SOGGA run on Ag2 Ba2 Ga1 Pb1 Zn4 (No. 5), -2.4% uniaxial deformation along [010], cell otherwise fixed finished: density of states within about 0.2 eV of the Fermi level = 0.448 states/eV per atom, energy relative to the unstrained cell = 3.294 meV/atom, uniaxial stress, positive in tension = -1.975 GPa
PBEsol+SOC run on Eu4 O1 Sb2 (No. 139) finished: density of states within about 0.2 eV of the Fermi level = 1.628 states/eV per atom, largest spin moment on one atom = 6.594 μB, largest orbital moment on one atom, in size = 0.285 μB
DFT (LDA) run on As1 C1 Mo3 (No. 63), +1.5% equibiaxial strain in (001), other strain components zero finished: density of states within about 0.2 eV of the Fermi level = 0.784 states/eV per atom
DFT-r2SCAN run on Cu2 Mg1 N4 W1 (No. 121), -1.5% [100] uniaxial strain finished: density of states within about 0.2 eV of the Fermi level = 0.630 states/eV per atom, energy relative to the unstrained cell = 0.654 meV/atom, uniaxial stress, positive in tension = -1.182 GPa
WC run on Au5 In2 Sb2 (No. 164) (remark: doubtful) finished: density of states within about 0.2 eV of the Fermi level = 0.392 states/eV per atom
DFT (LDA) run on Al1 Co3 (No. 221), biaxial ε∥ = +3%, (001) plane finished: density of states within about 0.2 eV of the Fermi level = 1.710 states/eV per atom, mean Fermi velocity = 1.573 10⁵ m/s, spin polarisation near the Fermi level = -63.16 %, largest spin moment on one atom = 1.360 μB, magnetocrystalline anisotropy (positive for an easy axis) = 0.014 meV/atom, magnetocrystalline anisotropy per volume (positive for an easy axis) = 0.207 MJ/m³
OFR2 run on Ir7 Ni1 (No. 225) finished: density of states within about 0.2 eV of the Fermi level = 0.989 states/eV per atom, spin polarisation near the Fermi level = -0.71 %, largest spin moment on one atom = 0.968 μB
r2SCAN+SOC run on Hf1 Nb1 S6 Sn1 (No. 146) finished: density of states within about 0.2 eV of the Fermi level = 0.241 states/eV per atom
r2SCAN+SOC run on Sc2Pd3Au4 (C2/m) finished: density of states within about 0.2 eV of the Fermi level = 0.470 states/eV per atom
DFT-r2SCAN run on Ca2 Co2 Mg1 (No. 71) (remark: doubtful: it relaxed to a cell whose proportions differ from the given one's by over 8%) finished: density of states within about 0.2 eV of the Fermi level = 0.684 states/eV per atom, spin polarisation near the Fermi level = -29.45 %, shear modulus (Hill average) = 25.80 GPa, Young's modulus (Hill average) = 65.01 GPa, largest spin moment on one atom = 1.788 μB, Poisson's ratio (Hill average) = 0.260
SCAN run on Al1 Fe2 Mn1 (No. 216) (remark: not the ground state) finished: density of states within about 0.2 eV of the Fermi level = 0.359 states/eV per atom, mean Fermi velocity = 5.198 10⁵ m/s, spin polarisation near the Fermi level = 14.36 %, largest spin moment on one atom = 3.310 μB
DFT-PBEsol run on Co1 Ti2 (No. 139), -1.2% [110] uniaxial strain finished: density of states within about 0.2 eV of the Fermi level = 0.877 states/eV per atom, mean Fermi velocity = 2.731 10⁵ m/s, spin polarisation near the Fermi level = 5.70 %, largest spin moment on one atom = 0.263 μB, energy relative to the unstrained cell = 1.036 meV/atom, uniaxial stress, positive in tension = -2.049 GPa
DFT-PBEsol run on Au1 Cu1 La1 Sn2 (No. 119), at the lattice parameters of LaCuAuGe₂ finished: density of states within about 0.2 eV of the Fermi level = 0.264 states/eV per atom
DFT-r2SCAN run on C2 Lu1 Ni1 (No. 129) finished: density of states within about 0.2 eV of the Fermi level = 0.388 states/eV per atom, shear modulus (Hill average) = 102.8 GPa, Young's modulus (Hill average) = 261.6 GPa, elastic constant C11 = 311.1 GPa, elastic constant C12 = 152.6 GPa, elastic constant C13 = 99.45 GPa
MGGAC run on Cr1 Cu1 Pt6 (No. 225), pressure: 4 GPa finished: density of states within about 0.2 eV of the Fermi level = 1.079 states/eV per atom, spin polarisation near the Fermi level = 11.34 %, largest spin moment on one atom = 3.319 μB
DFT (LDA) run on H6 Mg1 Ti1 (No. 148) finished: density of states within about 0.2 eV of the Fermi level = 0.251 states/eV per atom